Calculated properties

Task: estimate the PBEsol ΔSCF on r2SCAN+rVV10 geometries result for a surface Hf atom (bonded to 4 O, and to Cl of the adsorbate; 0.9 Å below the adsorbate-free surface's top heavy atom) beside intact adsorbed SiMe3Cl on pristine monoclinic HfO2(001) (surface concentration Γ = 0.95 nm⁻²) (remark: its lab check passed, but had no case like this; the surface is metastable, as it has a lower form; at best metastable, as a reacted form is lower; a bond of the surface opens; less sure for a transition metal in a compound).
Answer: ΔBE(Hf 4f7/2) vs. the substrate peak 0.26 eV